Formula  Case  Functional  Remark  Quadrupole coupling C_Q of ¹⁷O [MHz]
a-InGaZnO<sub>4</sub> (cooling rate 270 K/ps)  O atom (bonded to 1 In, 2 Ga and 1 Zn; 3.07 Å from the defect) at an O vacancy holding one H (charge +1; as H on metal; the missing O was bonded to 1 In, 1 Ga and 1 Zn; nearest metals Ga at 2.0 Å, In at 2.1 Å, Zn at 2.7 Å, In at 3.1 Å and Ga at 3.4 Å)  HSE06 on r2SCAN geometries  such values missed their lab check; a learned potential made the glass  -2.30